DFT results

Compound  Space group  Functional  Result
La6RuRh2Ir  R3  DFT-r2SCAN  unscreened plasma energy of free electrons 2.66 eV; least unscreened plasma energy over polarisations 2.48 eV; lowest plasmon 9.89 eV; sunlight absorbed by an opaque piece 47 %; daylight through a 10 nm film 24 %; width of hyperbolic range 0.00 eV
Sr2Rh3Ge  #166  DFT-r2SCAN  unscreened plasma energy of free electrons 4.00 eV; least unscreened plasma energy over polarisations 3.74 eV; lowest plasmon 11.57 eV; plasmonic quality −ε1/ε2 at 633 nm 0.22; sunlight absorbed by an opaque piece 41 %; daylight through a 10 nm film 26 %
Ba2LaRhO6  #225  DFT-r2SCAN  unscreened plasma energy of free electrons 1.60 eV; lowest plasmon 0.79 eV; width of clear window above plasmon 0.50 eV; sunlight absorbed by an opaque piece 80 %; daylight through a 10 nm film 78 %; mean interband ε2 from 800 to 2500 nm 0.59
La4PtTe3  #65  r²SCAN+rVV10  unscreened plasma energy of free electrons 2.31 eV; least unscreened plasma energy over polarisations 1.54 eV; lowest plasmon 13.47 eV; sunlight absorbed by an opaque piece 63 %; daylight through a 10 nm film 68 %; width of hyperbolic range 0.00 eV
SrPt3Ge  #63  DFT-r2SCAN  unscreened plasma energy of free electrons 2.78 eV; least unscreened plasma energy over polarisations 2.47 eV; lowest plasmon 12.67 eV; plasmonic quality −ε1/ε2 at 633 nm 0.08; sunlight absorbed by an opaque piece 43 %; daylight through a 10 nm film 25 %
CaAl3  #194  DFT-r2SCAN  unscreened plasma energy of free electrons 4.20 eV; least unscreened plasma energy over polarisations 4.08 eV; lowest plasmon 13.65 eV; plasmonic quality −ε1/ε2 at 633 nm 0.42; sunlight absorbed by an opaque piece 28 %; daylight through a 10 nm film 17 %
Sr2Mg6Al  #12  DFT-r2SCAN  unscreened plasma energy of free electrons 3.85 eV; least unscreened plasma energy over polarisations 3.61 eV; lowest plasmon 10.24 eV; plasmonic quality −ε1/ε2 at 633 nm 1.0; sunlight absorbed by an opaque piece 26 %; daylight through a 10 nm film 29 %
NiCu3Zn2  #12  DFT-r2SCAN  unscreened plasma energy of free electrons 6.28 eV; least unscreened plasma energy over polarisations 5.22 eV; lowest plasmon 11.23 eV; plasmonic quality −ε1/ε2 at 633 nm 0.98; sunlight absorbed by an opaque piece 26 %; daylight through a 10 nm film 30 %
LaZn2InAl  #119  DFT-r2SCAN  unscreened plasma energy of free electrons 4.50 eV; least unscreened plasma energy over polarisations 3.34 eV; lowest plasmon 12.82 eV; sunlight absorbed by an opaque piece 41 %; daylight through a 10 nm film 18 %; width of hyperbolic range 0.00 eV
Ba2Ir3As4  Fmmm  DFT-r2SCAN  unscreened plasma energy of free electrons 1.73 eV; least unscreened plasma energy over polarisations 1.41 eV; lowest plasmon 11.12 eV; sunlight absorbed by an opaque piece 61 %; daylight through a 10 nm film 27 %; width of hyperbolic range 0.02 eV
ScTi2Co2  #139  DFT-r2SCAN  unscreened plasma energy of free electrons 3.43 eV; least unscreened plasma energy over polarisations 3.29 eV; lowest plasmon 13.02 eV; sunlight absorbed by an opaque piece 45 %; daylight through a 10 nm film 20 %; width of hyperbolic range 0.00 eV
Pt7ZnGe2  #139  DFT-r2SCAN  unscreened plasma energy of free electrons 3.88 eV; lowest plasmon 21.17 eV; plasmonic quality −ε1/ε2 at 633 nm 0.17; sunlight absorbed by an opaque piece 35 %; daylight through a 10 nm film 18 %; width of hyperbolic range 0.00 eV